We ran DFT-r2SCAN on the (01-12) surface of Ni3C (R-3c) (ending in half a plane of Ni over Ni and C) and found that its WF is 4.64 eV.
We ran DFT-r2SCAN on the (110) AlPd3Ti surface (Cmcm) (Pd termination above Al) and found that its WF is 4.48 eV.
When the (001) AlZn4Y5 surface (P4/mmm) (Y termination above Zn, Y and Al) is calculated with DFT-r2SCAN, the WF is 3.09 eV.
When the (101) tetragonal CdP2 surface (CdP termination above P) is calculated with DFT-r2SCAN, the WF is 4.95 eV.
We ran DFT-r2SCAN on the (110) L12 AuCu3 surface (Pm-3m) (CuAu termination above 2 Cu) and found that its WF is 4.74 eV.
When the (103) ScNdSb surface (I4/mmm) (Sb termination above Nd) is calculated with r2SCAN+rVV10, the WF is 3.82 eV.
When the (111) cubic perovskite MoSrO3 surface (SrO3 termination above Mo) is calculated with DFT-r2SCAN, the WF is 2.71 eV.
When the (010) surface of SrRuO3 (Pnma) (ending in SrO over O) is calculated with DFT-r2SCAN, the WF is 2.05 eV. Experimentally, SrRuO3 (Pnma) has a work function of 4.95 eV.
When the (100) Sc5Ge2Te2 surface (Cmce) (Te termination above 2 Sc) is calculated with DFT-r2SCAN, the WF is 3.75 eV.
We ran DFT-r2SCAN on the (001) ZnFeSc2C surface (P4/mmm) (half a layer of FeZn termination above Sc2C) and found that its WF is 3.87 eV.
We ran DFT-r2SCAN on the (10-11) Zr3InN2 surface (P6_3/mmc) (In (out of InZrN) termination above Zr, ZrN (out of InZrN), Zr, N, InN (out of InZrN) and Zr) and found that its WF is 3.49 eV.
When the (10-11) AgLi2Ge surface (R-3m) (Li termination above Ag and Ag) is calculated with DFT-r2SCAN, the WF is 3.19 eV.
When the (010) Pd3La4Si surface (Pmm2) (La2Pd2 termination above La2PdSi) is calculated with DFT-r2SCAN, the WF is 2.93 eV.
We ran DFT-r2SCAN on the (101) AlZnPt2 surface (P4/mmm) (Pt termination above Al) and found that its WF is 4.83 eV.
When the (100) surface of Mo3Ir (Pm-3n) (ending in half a plane of Mo over Mo2Ir) is calculated with DFT-r2SCAN, the WF is 4.50 eV.
We ran DFT-r2SCAN on the (010) VTi5C3 surface (C2/m) (3 Ti termination above Ti4V2C6) and found that its WF is 3.45 eV.
When the (10-14) surface of Ag4SnP10 (R3m) (ending in 3 P over Sn) is calculated with DFT-r2SCAN, the WF is 4.69 eV.
When the (101) Ag3Ca5 surface (I4/mcm) (half a layer of Ca termination above Ca and Ag) is calculated with DFT-r2SCAN, the WF is 2.73 eV.
When the (001) Zn4Mg4La3 surface (Immm) (half a layer of La termination above 2 Mg) is calculated with DFT-r2SCAN, the WF is 2.98 eV.
When the (0001) Al8NbHf3 surface (R3m) (Hf termination above Al and Nb) is calculated with DFT-r2SCAN, the WF is 3.59 eV.
When the (10-10) surface of LaIr5 (P6/mmm) (ending in Ir over 2 Ir) is calculated with DFT-r2SCAN, the WF is 5.71 eV.
We ran DFT-r2SCAN on the (103) Ni2LaP2 surface (I4/mmm) (Ni termination above P) and found that its WF is 3.39 eV.
We ran r2SCAN+rVV10 on the (100) NbCrSe5 surface (P2_1/m) (Se termination above Se and Se) and found that its WF is 4.93 eV.
When the (001) Ir2SrB2 surface (Fddd) (Ir termination above SrB2) is calculated with DFT-r2SCAN, the WF is 3.33 eV.
We ran DFT-r2SCAN on the (001) Sc6AsS4 surface (Cmcm) (Sc termination above S) and found that its WF is 2.98 eV.
We ran DFT-r2SCAN on the (010) PtCaGe2 surface (Cmcm) (CaGe2 termination above 2 Pt) and found that its WF is 3.50 eV.
We ran DFT-r2SCAN on the (131) Sn2NiLa surface (Cmcm) (Ni termination above Sn) and found that its WF is 3.84 eV.
We ran DFT-r2SCAN on the (10-10) GaPdU surface (P-62m) (GaPdU termination above Ga) and found that its WF is 3.21 eV.
When the (101) Sn3Rh4Sr2Sb surface (P-4m2) (half a layer of Sr termination above RhSb) is calculated with DFT-r2SCAN, the WF is 3.10 eV.
When the (0001) Nb6Mg3O11 surface (P-3m1) (Mg termination above 3 O) is calculated with DFT-r2SCAN, the WF is 3.35 eV.
We ran DFT-r2SCAN on the (010) BaSi surface (Cmcm) (Ba termination above Si) and found that its WF is 1.52 eV.
We ran DFT-r2SCAN on the (100) PtGdSb surface (F-43m) (GdSb termination above Pt) and found that its WF is 3.04 eV.